Calculated properties

| Formula | Symmetry | System | Functional | Remark | Result |
|---|---|---|---|---|---|
| W(CO)6 on clean Ti(0001) | - | molecular adsorption, coverage 0.84 nm⁻² | r2SCAN+rVV10 | may include a change of the slab's magnetic state; the slab's magnetism is unchecked; the slab's magnetism is probably much exaggerated | shortest adsorbate–surface W–Ti distance 2.71 Å; shortest adsorbate–surface O–Ti distance 1.99 Å; shortest adsorbate–surface C–Ti distance 2.05 Å; largest change in d(C–O) from the free to the adsorbed molecule 0.308 Å; largest change in d(W–C) from the free to the adsorbed molecule 0.232 Å |
| β-Si3N4 | P63/m, no. 176 | Re replacing Si (Re(Si)), charge 0, spin 1/2, about Cs symmetry, nucleus: Si with 4 N at 1.69 to 1.74 Å, 3.03 Å from the atom with the most spin, mean of 2 alike | r2SCAN on HSE06 geometries | - | spin density integrated over the atom's Voronoi cell 0.007 electrons |
| non-crystalline In–Ga–Zn oxide with [In]:[Ga]:[Zn] = 3:2:1 | - | O atom (bonded to 2 In and 1 Ga; 3.03 Å from the defect) at an O vacancy (charge +2; the missing O was bonded to 4 In; nearest metals In at 2.4 Å, In at 2.4 Å, In at 2.6 Å, In at 2.7 Å and Ga at 3.3 Å) | LAK on r2SCAN geometries | such values missed their lab check; a learned potential made the glass; includes a lasting rearrangement of the glass | C_Q(¹⁷O) 4.85 MHz |
| amorphous Si2N2O with 1.7 NH2, 3.4 OH and 3.4 NH per nm² | - | etch step (*NH)(*O)SiF2 + H2O(g) → (*NH)SiF2(OH) + *OH (H2O breaking the Si-O back bond; once the site has reacted with 1 HF), at the Si that starts bonded to F at 1.58, F at 1.60, O at 1.62 and N at 1.68 Å, whose 1.62 Å bond breaks, 1.18 nm² cell | transition-state theory on rev-vdW-DF2//r2SCAN+rVV10 | r2SCAN+rVV10 missed its lab check on barriers; a higher saddle may lie on the way; its edge-sharing tetrahedra may be unusually reactive; one patch of a glass that a learned potential made; one site of one small amorphous model; the surface is metastable, as it has a lower form | base-10 logarithm of the first-order rate constant in s⁻¹ for reaction of the adsorbed reactant at 25 °C -14.7; base-10 logarithm of the first-order rate constant in s⁻¹ for reaction of the adsorbed reactant at 250 °C -3.2; base-10 logarithm of the first-order rate constant in s⁻¹ for reaction of the adsorbed reactant at 600 °C 2.8 |